First-principles data

We ran DFT-PBEsol on PdAu2Sn4 (R-3m) (+3% uniaxial strain along [0001]) (remark: without LO-TO splitting) and found that its top zone-centre optical mode is 166 cm^-1.

We ran DFT-PBEsol on Sn$_2$ZrSr$_2$BaO$_9$ (P3m1, #156) and found that its formation energy per atom is -2.7 eV/atom.

When AlNi$_4$PdP (P4/mmm, #123) is calculated with DFT-r2SCAN, the cell length a is 3.618 Å, the lattice parameter c is 6.356 Å, the D$_{calc}$ is 7.968 g/cm³ and the average nearest-neighbour interatomic distance is 2.315 Å.

We ran rVV10 on Sn2Ge2S3Te (Pm) and found that its formation energy per atom is -0.4 eV/atom.